At the r2SCAN+rVV10 level, an MFM capacitor at V = 0 (film: Pca21 Hf0.5Zr0.5O2 (001), both electrodes: Mo (110)) (8 cation planes thick, ordered alloy, bcc Mo strained to the oxide's in-plane lattice, abrupt single-domain model, P relative to fluorite (cubic), polarization up, one extra O atom between cation planes 1 and 2 from the bottom, 79 Å² per O, neutral, plane index counted from the interface the polarization points away from) (remark: not checked against measurements; the defect may be spread over several sites) shows a change in band position relative to the Fermi level in cation plane 1 on introducing the defect of 0.22 eV, a change in band position relative to the Fermi level in cation plane 2 on introducing the defect of 0.33 eV, a change in band position relative to the Fermi level in cation plane 3 on introducing the defect of 0.38 eV, a change in band position relative to the Fermi level in cation plane 4 on introducing the defect of 0.42 eV, a change in band position relative to the Fermi level in cation plane 5 on introducing the defect of 0.33 eV and a change in band position relative to the Fermi level in cation plane 6 on introducing the defect of 0.23 eV. At the DFT (PBEsol) level, barium-doped Hf0.5Zr0.5O2 in the polar Pca2_1 phase, Ba on 3.12% of cation sites with compensating V_O on 1.56% of O sites (in-plane lattice fixed to the polar phase's (111) plane at -1% biaxial strain, most stable orientation of this phase, one Zr16Hf15BaO63 special quasirandom structure) (remark: not checked against measurements) shows a ΔE relative to the polar Pca2_1 film of 0.0 meV per formula unit. According to ωB97X-D3(BJ), AlF3 + GeH2 → Al(GeH2F)F2 (insertion, gas phase) has an entropy change at 298 K and 1 bar from the separated reactants to the singlet activated complex of step 2 of 2 of -148.9 J/(mol K) and a zero-point vibrational energy (ZPVE) of the transition state relative to the separated reactants for singlet step 2 of 2 of 12.4 kJ/mol. According to rev-vdW-DF2 on r2SCAN+rVV10 geometries, the reaction B-O + HBr → B-Br + H-O of one molecule with one B-O bond in borophosphosilicate glass with three B and two P to 14 Si (modelled as Si28B6P4O75) (at one 1.38 Å bond picked as typical, with the attacked B bonded to 3 O, and the leaving O to 1 B and 1 P at an angle of 142° to the bond) (remark: barely checked against measurements; the glass is a bond-switching model; probably about 0.2 eV too low, to judge by coupled cluster on molecules; a higher saddle may lie on the way) has an energy of the activated complex relative to the free gas and the bare glass of 1.57 eV and a transition-state energy above the molecule's lowest state beside the bond of 1.53 eV.